Simulation summary

PtSc2Se [Cmcm]
functional: r2SCAN meta-GGA
average atomic basin volume of scandium from Bader analysis: 10.9 Å3
average atomic basin volume of platinum from Bader analysis: 28.5 Å3
average atomic basin volume of selenium from Bader analysis: 28.7 Å3

Ti10GeBi6 [P-31m]
functional: r2SCAN meta-GGA
average atomic basin volume of titanium from Bader analysis: 13.1 Å3
average atomic basin volume of germanium from Bader analysis: 24.0 Å3
average atomic basin volume of bismuth from Bader analysis: 29.9 Å3

Mg4CuAg3 [P4/mmm]
functional: r2SCAN meta-GGA
average atomic basin volume of magnesium from Bader analysis: 6.2 Å3
average atomic basin volume of copper from Bader analysis: 26.1 Å3
average atomic basin volume of silver from Bader analysis: 29.2 Å3

EuOBr (europium oxybromide) [P4/nmm]
functional: r2SCAN+rVV10
average atomic basin volume of europium from Bader analysis: 16.2 Å3
average atomic basin volume of oxygen from Bader analysis: 12.2 Å3
average atomic basin volume of bromine from Bader analysis: 33.0 Å3